* quartz (silica) (space group P3_221), Ge–O complex (Ge_Si–O_i), C1 geometry, q = -2: r²SCAN bond length O-Si (at the defect) 1.662 Å, net spin moment 0 μB
* hydrogen-passivated Si(100)-2×1 surface with a single H on every dimer atom, O atom (bonded to 2 Si of the surface; accepting an H bond from O) of reacted H2O2 (split into O (on Si) and H2O (with no bond to the surface)), at a coverage of 0.85/nm²: r²SCAN+rVV10 (remark: other products may be lower) bond length O-Si (to the surface) 1.67 Å, hydrogen-bond length from H to its acceptor (accepted from O) 1.96 Å, height above the adsorbate-free surface's top heavy atom 0.7 Å